Computed values

| Formula | Symmetry | Method | Result |
|---|---|---|---|
| rhombohedral FeCoSi2 | R3, no. 146 | r2SCAN | net magnetic moment μ 0.25 μB/atom |
| orthorhombic SnGeTeSe | Pmn2_1, no. 31 | r2SCAN+rVV10 | D_calc 6.05 g/cm3; E_coh 3.41 eV atom⁻¹ |